Calculated properties

formula; symmetry; case; functional; result
LiZnP; F-43m; at 3 GPa; DFT-LDA; theoretical smallest direct gap 1.973 eV
Rh2FeAl; P4/mmm, no. 123; -; MACE-MPA-0 (machine-learned potential); "elastic constant C44 113.8 GPa; Poisson's ratio (Hill average) 0.326; longitudinal speed of sound in a polycrystal 6.152 km/s; transverse speed of sound in a polycrystal 3.126 km/s; elastic Debye temperature 436.2 K"
Ru4NiRh3P4; P-43m, no. 215; -; DFT (r2SCAN); lowest optical phonon at the zone centre (negative if imaginary) 74.71 cm⁻¹
Si6CSn2Ge3; C2; -0.8% biaxial strain in the (001) plane; DFT (PBEsol); volume 20 Å³/atom